First-principles data

| Compound | Space group | Method | Remark | Result |
|---|---|---|---|---|
| GaV2Ta | P4/mmm, No. 123 | r2SCAN | With all its spins parallel, the crystal lies 76 meV per spin above this order in r2SCAN, which is far less than in the model. So its spins don't follow the model, and none of these values can be relied on | mean field temperature 1290 K; Curie Weiss temperature -955 K; magnon bandwidth 496 meV; fastest magnon speed 140 km/s |
| KSnPS4 | P21/c | r2SCAN | - | mean Bader basin volume (K) 22.8 Å³; mean Bader basin volume (Sn) 25.0 Å³; mean Bader basin volume (P) 9.9 Å³; mean Bader basin volume (S) 32.2 Å³ |
| ReCsF6 | R-3, No. 148 | r2SCAN | - | site moments (Re) 0.91 μB |
| Mn3Pd12Te | P4/mmm | r2SCAN | - | electrons per atom (filled shells, Te 5p) 3.8; band centre from the Fermi level (filled shells, Te 5p) -5.42 eV |
| Ir2ThGe2 | P4/nmm, No. 129 | r2SCAN | - | mean interband ε2 from 800 to 2500 nm 23 |
| Ba2Rh3PdBi4 | P-4m2 | r2SCAN+rVV10 | - | width of hyperbolic range 0.00 eV; mean interband ε2 from 800 to 2500 nm 33 |
| Pd4MgCa3 | P4/mmm, No. 123 | r2SCAN | - | mean Bader basin volume (Ca) 13.3 Å³; mean Bader basin volume (Mg) 6.1 Å³; mean Bader basin volume (Pd) 28.6 Å³ |
| AlFeCo2 | P4/mmm, No. 123 | r2SCAN | - | bulk modulus 199 GPa |